Calculated properties

Within HISS, the (110) Zr2Lu2O7 surface [C2/m] (film thickness 10.9 Å) is found to have a VBM depth below vacuum of 8.17 eV.
the (001) Rh5Sc6Ge surface [Immm] (film thickness 6.8 Å) was studied in HSE03, where its calculated energy band gap equals 0.00 eV.
Neutral Tl on the Na site (site 2 of 2) in BiTlNa2I6 [R3] (vs. pure elements, 30 atoms/cell) was studied in DFT (r2SCAN), where its defect formation energy equals 1.48 eV.
Within DFT (r2SCAN), the (110) AlAg4Sc5 surface [P4/mmm] (film thickness 7.2 Å) is found to have an electron work function of 3.65 eV.
CuKTe [P63/mmc] was studied in BLYP (remark: doubtful: it includes the strain energy of another functional's geometry), where its formation enthalpy equals -0.69 eV per atom.
CaRh2Ge2 [P4/nmm] was studied in SG4, where its density of states within about 0.4 eV of the Fermi energy equals 0.476 states/eV per atom.
Within GW (G₀W₀@r²SCAN), alpha-bismuth sesquioxide [P21/c] is found to have a calculated energy band gap of 3.01 eV. In experiments on Bi2O3 (P21/c), the band gap is 2.8 eV (approximate).
Within hybrid DFT (HSE06), ZrAuAgK2Te4 [C222] is found to have a formation enthalpy of -0.88 eV per atom.